| crystal | system | theory | remark | harmonic wavenumber (intensity-weighted mean) [cm-1] |
|---|---|---|---|---|
| Si(001)-(2×1) slab with the remaining surface sites passivated by hydrogen | band of the antisymmetric deformation of SnH3 bonded to Ge (2 modes per cell) at the reacting site after the step SnH4(g) → SnH3* + H* (at the two atoms of one dimer (bare Ge and bare Ge)), 2.4 nm² cell | rev-vdW-DF2 | the product may have lower forms | 685 |